With ωB97M-V/C-PCM//B3LYP-D4 with no outer waters and a literature proton hydration energy, we obtain for the aqueous-phase conversion of [Au(C2H3N3)(H2O)]⁺ to [Au(C2H3N3)(OH)] with release of H⁺ (ligand, in any protonation state: 1,2,4-triazole) (remark: the same calculation in ωB97M-V/SMD missed its lab check) a pKa at 25 °C of 2.2.